Simulation summary

| Formula | Space group | Theory | Remark | net spin moment [μB/atom] |
|---|---|---|---|---|
| Lu₃PdAl₃Ge₂ (lutetium palladium aluminum germanide) | P6̄2m, No. 189 | r2SCAN+rVV10 | - | 0.0 |
| Bi₃HfGe₆O₁₈ | P1, No. 1 | DFT-r2SCAN | the magnetic order is undecided | 0.0 |
| YCr₈Ti₇F₄₈ (yttrium chromium titanium fluoride) | P1̄, No. 2 | r2SCAN+U | the magnetic order is undecided | 0.5 |
| La₂Ni₂I (lanthanum nickel iodide) | P6₃/mmc, No. 194 | r2SCAN+rVV10 | - | 0.0 |
| intermetallic Mg₂WPt₉ | P4/mmm, No. 123 | DFT-r2SCAN | - | 0.0 |
| Tb₁₈YOs₃₅Si₃₆ (terbium yttrium osmium silicide) | C2, No. 5 | DFT-r2SCAN | 4f moments left out | 0.0 |
| BiCoSb14Te24 | Cm | r2SCAN+rVV10 | the magnetic order is undecided | 0.1 |
| intermetallic Ni₂Bi₃ | C2/m, No. 12 | DFT-r2SCAN | - | 0.0 |
| Ni₈Si (nickel silicide) | I4/mmm, No. 139 | DFT-PBEsol | - | 0.3 |
| La₁₆Pd₃₁SnB₃₂C₁₆ | I4̄2m, No. 121 | DFT-r2SCAN | - | 0.0 |
| Zr₃Ge (zirconium germanide) | P4₂/n, No. 86 | r2SCAN+rVV10 | - | 0.0 |
| Zr₂TaTe₆ (zirconium tantalum telluride) | C2/m, No. 12 | rev-vdW-DF2 | - | 0.0 |